formula, functional, remark, log10 k_fwd (s⁻¹) at 200 °C, log10 k_fwd (s⁻¹) at 300 °C, log10 k_fwd (s⁻¹) at 400 °C, "log10 of the site-normalized backward rate constant in s⁻¹ at unit coverages, 300 °C"
Mo–ligand bond scission in Mo((CH3)3CN)* forming Mo* and (CH3)3CN* on Mo3Si(110) with Si termination, harmonic transition-state theory on rev-vdW-DF2, this method missed its lab check on barriers, 1.2, 3.2, 4.6, 6.8